DFT results

| compound | space group | case | theory | result |
|---|---|---|---|---|
| NiAs-type ScTe | - | (101̄0) facet, sites: 1 | RPA, on RPBE's structures | RPA adsorption energy of CH₃ -0.01 eV |
| cesium erbium iron selenide (CsErFeSe₃) | Cmcm | - | r2SCAN meta-GGA | crystal density 5.48 g/cm³; energy above the convex hull of competing phases 28 meV per atom |